Calculated properties

| formula | case | theory | remark | result |
|---|---|---|---|---|
| reaction Ru(C2H5)Cp(CO)2* + O* → Ru(CH3CH)Cp(CO)2* + OH* on Ru(10-11) | - | rev-vdW-DF2 | this method puts whole depositions too far uphill; an adsorbate's ring lies on the surface, and has nearly left its metal | energy change of the surface reaction, each species adsorbed on its own -0.50 eV |
| CH₂CH(CH₂)O* + O* → CH₂CH(CH)O* + OH* on Ir(100) | - | rev-vdW-DF2 | not checked against measurements | energy change of the surface reaction, each species adsorbed on its own -0.09 eV |
| CH₂C(CH₂)N* → CH₂C(CH)N* + H* on the Ni/Si-terminated NiSi(010) surface (lattice parameters b < a < c) | - | RPBE//rev-vdW-DF2 | not checked against measurements | energy change of the surface reaction, each species adsorbed on its own 0.66 eV |
| the reaction Al(CH3CH(CH2)CH3)2F* → Al(CH3CH(CH2)CH3)2* + F* on Al-terminated Ni2Al3(10-11) | - | rev-vdW-DF2 | this method puts whole depositions too far uphill | energy change of the surface reaction, each species adsorbed on its own 0.16 eV |
| surface reaction SiClF₂_ads → SiClF_ads + F_ads on CoSi₂(110), Co/Si termination | - | rev-vdW-DF2 | not checked against measurements | energy change of the surface reaction, each species adsorbed on its own 0.35 eV |
| reaction Al(Me-amd)I2* → Al(Me-amd)I* + I* on Al-terminated NiAl(100) | Me-amd: N,N'-dimethylacetamidinate | optB88-vdW//rev-vdW-DF2 | this method puts whole depositions too far uphill; a bond is so stretched that an adsorbate may be little more than its pieces | energy change of the surface reaction, each species adsorbed on its own -0.29 eV |
| reaction Cu(hfac)(vtms)* → Cu(vtms)* + hfac* on Al/Cu-terminated η2-CuAl(001) (axes b < c < a) | hfac: hexafluoroacetylacetonate, vtms: vinyltrimethylsilane, SiC5H12 | RPBE//rev-vdW-DF2 | this method puts whole depositions too far uphill | energy change of the surface reaction, each species adsorbed on its own -0.62 eV |
| amorphous SiO₂ with 4.1 × 10¹⁴ OH groups/cm² | reaction O-H* + O-Y(MeCp)2* → (O)2Y(MeCp)* + MeCpH (later ligand exchange; following O-H* + Y(MeCp)3 → O-Y(MeCp)2* + MeCpH; the grafted Y is bonded to one O and one OH of the surface), 1.45 nm² surface cell | RPBE//r²SCAN+rVV10 | not checked against measurements; one patch of a glass that a learned potential made | reaction energy to the separated products 0.57 eV; reaction energy to the separated products, at the best site found 0.57 eV; reaction energy excluding product desorption 0.21 eV; ΔE for desorption of the volatile product 0.36 eV |
| surface reaction HfH(NH₂)Cl₂_ads → Hf(NH₂)Cl₂_ads + H_ads on HfN(100), Hf/N termination | - | r²SCAN+rVV10//rev-vdW-DF2 | this method puts whole depositions too far uphill | energy change of the surface reaction, each species adsorbed on its own 1.01 eV |
| reaction Al(C2H5)(EtCp)* → Al(C2H5)* + (EtCp)* on Al/Ru-terminated RuAl(110) | - | rev-vdW-DF2 | this method puts whole depositions too far uphill; an adsorbate's ring lies on the surface, and has nearly left its metal | energy change of the surface reaction, each species adsorbed on its own -0.42 eV |
| the reaction BH2OC(CF3)(CHC(CF3)(O))* → BHOC(CF3)(CHC(CF3)(O))* + H* on Rh(100) | - | RPBE//rev-vdW-DF2 | not checked against measurements; a lower, chelated state may have been missed | energy change of the surface reaction, each species adsorbed on its own -0.44 eV |
| H-terminated Si(111) (one H per surface Si atom) | etch step (*Si)2SiI2 + I2(g) → (*Si)SiI3 + *SiI (I2 breaking the Si-Si back bond; once the site has reacted with 1 HI), 1.15 nm² supercell | RPBE//r²SCAN+rVV10 | not checked against measurements; a ligand bridges two atoms, which the equation doesn't show; other bonds change too | ΔE_rxn from isolated reactants to product 1.80 eV |
| amorphous Si3N4 with 4.3 NH2 and 4.3 NH per nm² | etch step (*N)SiF3 + HF(g) + NH3(g) → *NH + NH3(g) + SiF4(g) (HF breaking the last Si-N back bond, with NH3 as the proton's relay; once the site has reacted with 2 HF), at the Si that starts bonded to F at 1.58, F at 1.58, F at 1.58 and N at 1.67 Å, whose 1.67 Å bond breaks, 1.16 nm² cell | RPBE//r²SCAN+rVV10 | not checked against measurements; its edge-sharing tetrahedra may be unusually reactive; one patch of a glass that a learned potential made; one site of one small amorphous model; the surface is metastable, as it has a lower form | ΔE_rxn with reactants and products at infinite separation -0.52 eV; final-state energy relative to the separated reactants (products still adsorbed) -0.29 eV; E(both gaseous products desorbed) − E(both adsorbed) -0.23 eV |
| elementary step CH₃NC* → CH₂NC* + H* on δ-phase Ni₂Si(100) in the b < a < c axis setting (Ni termination) with Si pre-adsorbed at 15.3 per nm² | 1.05 nm² surface supercell | optB88-vdW//rev-vdW-DF2 | not checked against measurements | energy change of the surface reaction, each species adsorbed on its own 0.03 eV |
| CHC(O)CHC(O)O* + O* → CC(O)CHC(O)O* + OH* on Pt(111) | - | rev-vdW-DF2 | not checked against measurements | energy change of the surface reaction, each species adsorbed on its own 0.09 eV |
| H-terminated Ge(100)-(2×1) (one H per dimer atom) | etch step (*Ge)2(*GeH)GeF + F2(g) → (*Ge)2GeF2 + *GeHF (F2 breaking the Ge-Ge dimer bond), 1.28 nm² supercell | HSE06-D3(BJ)//r²SCAN+rVV10 | not checked against measurements | ΔE_rxn from isolated reactants to product -6.44 eV |